Simulation summary

With ωB97X-D3(BJ), we obtain for an intermediate complex in the ligand exchange Hf(CH3O)4 + AlCl3 → Hf(CH3O)3Cl + Al(CH3O)Cl2 in the gas phase (2S+1 = 1, both reactant-side and product-side bonds present) a Al-O distance (bond that the reaction forms) of 1.80 Å and a Al-O Mayer bond order (bond that the reaction forms) of 0.72.
Calculations on the second intermediate in the cleavage of the Al–O bond of the Al2O3 cluster model AlCl2(H2O)-OAl(OH)2(H2O) by HF2⁻ in aqueous solution (3 further explicit waters, etchant at 1 mol/L, a path on which the metal first binds the new group; at this point: with the bond whole and a new group other than water on the metal) with B3LYP-D4/C-PCM yield a Al-O distance (bond to the leaving group) of 1.952 Å.
Calculations on an intermediate of the gas-phase ligand exchange Rh(acac)(cod) + AlI3 → Rh(cod)I + Al(acac)I2 (singlet, with both the old and the new bonds; acac: acetylacetonate, cod: 1,5-cyclooctadiene) with ωB97X-D3(BJ) yield a Al-O distance (bond that the reaction forms) of 1.76 Å and a Al-O Mayer bond order (bond that the reaction forms) of 0.84.
With ωB97X-D3(BJ), we obtain for the pre-reaction complex of the gas-phase ligand exchange Hf(CH3O)2(CH3)2 + Al(CH3)3 → Hf(CH3O)(CH3)3 + Al(CH3O)(CH3)2 (2S+1 = 1) a Al-O distance (bond that the reaction forms) of 3.93 Å and a Al-O Mayer bond order (bond that the reaction forms) of 0.00.
With ωB97X-D3(BJ), we obtain for the reactant complex of the gas-phase ligand exchange Al(CH3CH(CH3)O)(CH3)2 + In(CH3)3 → Al(CH3)3 + In(CH3CH(CH3)O)(CH3)2 (2S+1 = 1) a Al-O distance (bond that the reaction breaks) of 1.73 Å, a Al-O Mayer bond order (bond that the reaction breaks) of 1.07, a In-C distance (bond that the reaction breaks) of 2.39 Å, a In-C Mayer bond order (bond that the reaction breaks) of 0.42, a Al-C distance (bond that the reaction forms) of 2.11 Å and a Al-C Mayer bond order (bond that the reaction forms) of 0.69.
Calculations on Al(CH3CH(CH3)O)(CH3)2(g) + CH3SH(g) → Al(CH3S)(CH3)2(g) + CH3CH(CH3)OH(g) with ωB97X-D3(BJ) yield a Al-O distance (reacting bond in the first reactant) of 1.70 Å, a Al-O Mayer bond order (reacting bond in the first reactant) of 1.14, a Hirshfeld charge on the Al in the first reactant of 0.61 e, a H-S distance (reacting bond in the second reactant) of 1.34 Å and a H-S Mayer bond order (reacting bond in the second reactant) of 0.98.